rVV10 run on corundum-type V2O3, vanadium-site Mn, dopant: Mn, 25% finished: density of states within about 0.4 eV of the Fermi energy = 0.717 states/eV per atom, spin polarisation in the vicinity of the Fermi level = 67.03 %, total magnetic moment per cell = 10.03 μB, largest atomic spin magnetic moment = 4.148 μB
sX-LDA run on (100) orthorhombic Cd2ZnS2Te surface (Imm2, orthorhombic), 8.3-Å-thick slab finished: E_vac − E_CBM = 4.12 eV
HSE run on (110) cubic ScPdNiGa surface (F-43m, cubic), 6.5-Å-thick slab finished: density of states within about 0.2 eV of the Fermi energy = 0.466 states/eV per atom
GGA-PBEsol run on Y2CuGa, film with its surfaces parallel to the (110) planes, thickness ≈ 7 Å, Au substituted for the outermost Ga finished: WF = 3.41 eV
r²SCAN run on monoclinic Mg2Zn8Se2TeS7 (Pm, monoclinic) finished: effective mass of electrons = 0.19 m0
r²SCAN run on VMoPtNi (Pmmm) finished: density of states within about 0.4 eV of the Fermi energy = 0.825 states/eV per atom
r²SCAN run on orthorhombic Cs3KRb2S6 (Imm2, orthorhombic) finished: effective mass of electrons = 0.70 m0
r²SCAN run on orthorhombic Mn2Si3Ge (Amm2, orthorhombic) finished: E_form = -0.05 eV atom⁻¹
GGA-PBEsol run on (110) monoclinic Ge2SbTe4 surface (C2/m, monoclinic), 11.6-Å-thick slab finished: density of states within about 0.2 eV of the Fermi energy = 0.364 states/eV per atom
GGA-PBEsol run on Sr6ZnBi2 (P-62m), (10-10) surface, 15.3 Å film finished: WF = 2.51 eV
optB88-vdW run on (110) tetragonal Sr3CaZn2 surface (P4/mmm, tetragonal), 5.5-Å-thick slab finished: surface energy σ = 0.76 J m⁻²
r2SCAN+SOC run on (010) orthorhombic YIr2B2 surface (Fddd, orthorhombic), 6.9-Å-thick slab (remark: doubtful: it includes the strain energy of another functional's geometry) finished: surface energy σ = 2.00 J m⁻²
GGA-PBEsol run on (010) orthorhombic ScIn2N3 surface (Immm, orthorhombic), 11.6-Å-thick slab finished: surface energy σ = 0.95 J m⁻²
MACE-MPA-0 (machine-learned potential) run on orthorhombic MgP2 (Pna2_1, orthorhombic), neutral vacant P site (site 2 of 2), Mg-rich limit, 48-atom supercell finished: defect formation enthalpy ΔH_f = 0.99 eV
rVV10 run on trigonal ZrTiSnS6 (P3m1, trigonal), neutral H at an interstitial site, supercell of 36 atoms (remark: doubtful: the moment doesn't fit the electron count, so bands are partly filled on this k-mesh) finished: total magnetic moment per cell = 0.556 μB, largest atomic spin magnetic moment = 0.090 μB
HSE run on (110) monoclinic Li8Pb3 surface (C2/m, monoclinic), 4.0-Å-thick slab finished: density of states within about 0.2 eV of the Fermi energy = 0.158 states/eV per atom
r2SCAN+rVV10 run on CaWO4 (I41/amd), F substituting for O, 1 in 24 finished: calculated maximum bandgap in the neighbourhood of the Fermi energy = 3.219 eV, calculated energy separation between the highest filled and lowest empty states = 1.452 eV
GGA-PBEsol run on (11-20) trigonal CdBiSb surface (P3m1, trigonal), 10.6-Å-thick slab finished: WF = 4.34 eV
r2SCAN+D3(BJ) run on TaSnPt2Se8 (Pm), sheet, 1 layer finished: WF = 5.07 eV
HISS run on cubic LiRhGa2 (Fm-3m, cubic) finished: density of states within about 0.4 eV of the Fermi energy = 0.287 states/eV per atom
PET-MAD-S 1.6 (machine-learned potential) run on (100) tetragonal Zr2PdH2 surface (I4/mmm, tetragonal), 4.7-Å-thick slab finished: surface energy σ = 1.84 J m⁻²
TPSS run on SiTe2, Si-site Sn in a sheet, substitution level 1/8 (remark: doubtful: it includes the strain energy of another functional's geometry) finished: ΔE_sub = -0.12 eV
OFR2 run on tetragonal Au2Cu (I4/mmm, tetragonal), Au-site Hg, substitution level 1/18 finished: density of states within about 0.4 eV of the Fermi energy = 0.281 states/eV per atom
DD-RSH-CAM run on orthorhombic Cd3ZnSTe3 (Amm2, orthorhombic), neutral Te-on-S antisite defect, supercell of 32 atoms finished: calculated maximum bandgap in the neighbourhood of the Fermi energy = 1.275 eV, calculated energy separation between the highest filled and lowest empty states = 1.275 eV